Q: What does PBEsol+DMFT at 600 K with a fixed double counting, paramagnetic give for WCo3 (space group P-6m2)?
A: The paramagnetic DMFT band gap is 0.0 eV, the m*/m_band (DMFT) is 1.95, the electronic specific heat coefficient γ per formula unit from dynamical mean-field theory is 37.7 mJ/(mol K²), the DMFT local moment μ_loc (instantaneous) is 1.631 μ_B and the long-lived local magnetic moment (DMFT) is 0.80 μ_B.

Q: What does r²SCAN give for Li3Fe3OF7 (space group Cc, no. 9)?
A: The formation energy per atom is -2.50 eV atom⁻¹.

Q: What does r²SCAN give for Bi2O2(SO4) (space group C2/c, no. 15)?
A: The bulk modulus B_0 is 92 GPa.

Q: What does diffusion Monte Carlo on cohesion (with LDA's fixed nodes) give for Ba3As2O6 (space group P-1)?
A: The E_coh (DMC) is 5.04 eV atom⁻¹.

Task: estimate the r²SCAN result for RuIr (space group P-6m2).
Answer: total magnetic moment per atom 0.00 Bohr magnetons per atom

Q: What does r²SCAN give for the (116) Mn5Ga2Si surface (space group I4/mmm, no. 139)?
A: The E_surf is 1.62 J m-2.

Task: estimate the HSE06 result for MgTeO4 (space group P2_1/c, no. 14).
Answer: computed min. direct gap 3.30 eV and computed fundamental gap including spin–orbit effects 3.31 eV

Task: estimate the r2SCAN+rVV10 result for Li2CaSiSe4 (space group I-42m, no. 121).
Answer: bulk modulus B_0 41 GPa

Q: What does r²SCAN give for copper(II) metavanadate (CuV2O6) (space group P-1, no. 2)?
A: The volume per atom is 12.3 Å^3/atom.

Q: What does r2SCAN+rVV10 give for the (310) Cs4InI5 surface (space group I4, no. 79)?
A: The E_surf is 0.18 J m-2.

Task: estimate the r²SCAN result for lacroixite (NaAl(PO4)F).
Answer: formation energy per atom -2.94 eV atom⁻¹

Q: What does AFQMC on cohesion (with the RPA's size correction) give for BaBe2N2 (space group I4/mcm, no. 140)?
A: The E_coh (AFQMC) is 4.87 eV atom⁻¹ and the proportion of the cohesion energy arising from correlation effects is 36 %.

Q: What does r²SCAN give for the (001) surface of Ca3Al2O6 (space group I4/mmm)?
A: The valence band maximum below the vacuum level is 4.43 eV.

Q: What does r²SCAN give for hemimorphite (Zn4Si2O7(OH)2·H2O)?
A: The theoretical density is 3.48 g/cc, the energy above the convex hull of competing phases is 14 meV atom⁻¹ and the cohesive energy E_c is 4.51 eV atom⁻¹.
When it is measured, the density is 3.45 g/cm³ (hemimorphite, specific gravity).

Task: estimate the PBEsol+DMFT at 600 K result for CrZrN2 (space group Pnma, no. 62).
Answer: magnetic-ion share of the DMFT DOS at the gap edge where that share is smaller (0 if gapless or if a wide band sets the gap) 0.00 %

Task: estimate the r²SCAN result for Li2MnH4 (space group Cmmm, no. 65).
Answer: mass loss as H2 in the first decomposition step 2.42 %